First-principles data

We ran r²SCAN on HfTaFe2 (space group P4/mmm) and found that its reflectance at 450 nm is 53 %, its reflectance at 550 nm is 52 %, its reflectance at 633 nm is 54 % and its reflectance at 650 nm is 54 %.